[PBE] C15 ZrCo2 (space group Fd-3m): maximum on-site magnetic moment = 0.18 μB, saturation magnetization = 0.08 T, magnitude of the spin polarisation of the Fermi-level density of states = 7 %, energy of the lowest non-ferromagnetic order relative to the ferromagnetic state = 0.0 meV per magnetic atom
[HSEsol] Cs2CaCl4 (space group No. 139): E_form = -2.38 eV/atom
[r2SCAN+U] Mn3Pd2F10 (space group No. 136): ρ_calc = 4.66 g/cm^3, formation energy with respect to competing phases = 18 meV atom⁻¹
[r2SCAN+rVV10] AgAuS (space group No. 15): calculated smallest direct gap = 1.35 eV